Calculated properties

| compound | space group | system | experiment | theory | remark | result |
|---|---|---|---|---|---|---|
| Y2AsO | Pmmn | - | - | DFT-r2SCAN | - | mean atomic volume 21.0 Å^3/atom |
| ScZr4N5 | C2/m | - | - | DFT-r2SCAN | - | E_form -2.00 eV atom⁻¹ |
| Bi4CdTe7(10-12) surface | P-3m1 | - | - | r²SCAN+rVV10 | - | specific surface energy 0.46 J/m² |
| LiAlTe2 | I-42d | - | - | DFT-r2SCAN | - | calculated bandgap 2.77 eV |
| BaMnF4 | Cmc21 | - | ordered moment 4.8 μB (for Mn, neutron diffraction) | r²SCAN+U | - | maximum local magnetic moment 4.20 μ_B; saturation magnetisation μ_0M_s 0.00 T; energy of the lowest non-ferromagnetic order relative to the ferromagnetic state -15 meV per magnetic atom |
| BaIn6 | P4/nbm | - | - | DFT-r2SCAN | - | mean atomic volume 29.9 Å^3/atom |
| Zr5RuSb3(11-20) surface | P63/mcm | - | - | DFT-PBEsol | - | specific surface energy 1.33 J/m² |
| PrCo2As2(105) surface | I4/mmm | - | - | DFT-r2SCAN | - | work function Φ 3.45 eV |
| Ti4Ta2C5 | C2/m | - | - | DFT-r2SCAN | - | mass density 8.09 g cm⁻³; energy above the convex hull of competing phases -25 meV atom⁻¹; cohesive energy 7.57 eV atom⁻¹; N(E_F) 0.32 per eV per atom |
| Fe3GaGe2 | P6/mmm | element: Ga | - | DFT-r2SCAN | - | Ga EFG V_zz 22.16 10²¹ V/m²; EFG asymmetry parameter η at Ga 0.00; ⁶⁹Ga quadrupolar coupling constant C_Q 91.63 MHz; ⁶⁹Ga nuclear quadrupole resonance frequency 45.82 MHz |
| Ca3AlAs3 | Pnma | - | - | r²SCAN+rVV10 | - | mean atomic volume 24.3 Å^3/atom |
| GdUTe6 | Amm2 | - | - | r²SCAN+rVV10 | the magnetic order is undecided | magnetic moment per atom 0.33 μ_B/atom |